According to HSE06 on r²SCAN geometries, an O atom (bonded to 1 In, 1 Ga and 2 Zn at 1.88 to 2.48 Å) in a-In–Ga–Zn–O with cation ratio In:Ga:Zn = 1:2:1 (defect-free, melt-quenched sample 6) (remark: such values missed their lab check; a learned potential made the glass; the sign means little, as η is near 1) has a ¹⁷O quadrupole coupling constant (C_Q) of 1.94 MHz.